Computed values

Q: What does r2SCAN meta-GGA give for Mg2LaAg [F-43m]?
A: The unit-cell parameter a is 7.323 Å, the mass density is 4.996 g/cm³ and the nearest-neighbor distance averaged over all atoms is 3.171 Å.

Q: What does HSE06+BSE give for hexagonal YHI2 [P63/mmc]?
A: The RI at 589 nm (incl. excitons) is 2.646.

Q: What does vdW-DF2 give for rhombohedral KInC2O6 [R-3]?
A: The V/N is 14 Å3/atom.

Q: What does DFT (PBEsol) give for Cs3AuI2 [I4/mmm]?
A: The softest optical mode frequency at q = 0 (negative if unstable) is 15.98 cm⁻¹.

Task: estimate the r2SCAN meta-GGA result for PtAu4 [I4/m] (-1.5% biaxial strain in the (100) plane).
Answer: electronic density of states near the Fermi level (within about 0.2 eV) 0.306 states/eV per atom, elastic strain energy 2.681 meV atom⁻¹ and average in-plane stress (tensile positive) -1.771 GPa

Q: What does HSE06 hybrid DFT give for tetragonal MgZnTe2 [P-4m2] ((001) plane strained biaxially by -2.25%)?
A: The computed direct band gap is 2.641 eV.

Task: estimate the r2SCAN meta-GGA result for tetragonal Y2SbTe [P4/mmm].
Answer: V/N 30 Å3/atom

Task: estimate the DFT (PBEsol) result for tetragonal Be2Zn3S4Se [I-4m2].
Answer: softest optical mode frequency at q = 0 (negative if unstable) 71.98 cm⁻¹, ε_∞ (isotropic average) 5.967, direction-averaged lattice contribution to the thermal conductivity at room temperature 24.18 W/(m K), κ_L perpendicular to c at room temperature 27.84 W/(m K), mean κ_lat of the monoisotopic crystal at room temperature 26.49 W/(m K) and polarization-averaged long-wavelength refractive index 2.443

Task: estimate the PET-OMat-S (machine-learned potential) result for BaRhAl4Si2 [P4/mmm].
Answer: formation energy per atom -0.5 eV atom⁻¹

Task: estimate the MACE-MPA-0 (machine-learned potential) result for tetragonal MgSc2ZrN4 [I-42m].
Answer: VRH shear modulus G 45.20 GPa, Hill-averaged Young's modulus 121.0 GPa, stiffness matrix element C11 157.0 GPa, stiffness matrix element C12 107.0 GPa, stiffness matrix element C13 107.2 GPa and stiffness matrix element C33 170.2 GPa

Q: What does r2SCAN meta-GGA give for MgPd2Cd [Fm-3m]?
A: The V/N is 16 Å3/atom.

Task: estimate the rVV10 result for Cu2TeI2Br4 [P-1] (remark: doubtful).
Answer: conduction-band effective mass 0.43 m0